Simulation summary

Within RPBE, Al substituting for Co at the Σ9 (221)[1-10] symmetric tilt grain boundary in fluorite CoSi2 (one solute atom per 1.27 nm²) (remark: not checked against measurements; the fracture surfaces are metastable) is found to have a solute-induced change in the work of separation per solute atom in the Rice-Wang model, solute staying where cleavage leaves it (negative = embrittling) of -0.59 eV. I⁻ formation from gaseous CHFBrI by electron-induced ion-pair dissociation, leaving CHFBr⁺ was studied in ωB97M-V//ωB97X-D3(BJ) (remark: not checked against measurements), where its 0 K thermochemical threshold energy equals 7.35 eV. Within HSE06 on r2SCAN geometries, an O atom (bonded to 2 In and 1 Ga at 1.80 to 2.17 Å) in non-crystalline InGaZnO<sub>4</sub> formed by cooling at 270 kelvin per picosecond (defect-free, quenched sample 2) (remark: such values missed their lab check; a learned potential made the glass) is found to have an electric quadrupole coupling constant C_Q of the O-17 nucleus of 4.86 MHz. Within r2SCAN ΔSCF, the fluorine–indium complex (F<sub>O</sub>–In<sub>Sn</sub>) in cassiterite (stannic oxide) (charge 0, atom: In with 5 O at 2.09 to 2.14 Å and 1 F at 2.29 Å, part of the defect) (remark: such values missed their lab check, which had only other elements) is found to have an In 3d core-level binding energy shift relative to substitutional In on the Sn site in charge state -1 of 0.76 eV, an In 3d initial-state CLS vs. In_Sn (q = -1) of 0.74 eV and a final-state relaxation contribution to the In 3d BE shift (reference: In on the Sn sublattice at charge -1) of 0.02 eV.